- intermetallic Sc2NiAl3 (P-3m1): PBEsol intraband plasma frequency ωp (E ∥ c) 4.912 eV, orientation-averaged ρλ product 20.98 10⁻¹⁶ Ω m², in-plane ρ0 × λ (⊥ c) 36.63 10⁻¹⁶ Ω m², product of resistivity and electron mean free path along the c direction 11.31 10⁻¹⁶ Ω m², νH 0.331, longitudinal sound speed in the polycrystalline material 6.054 km s⁻¹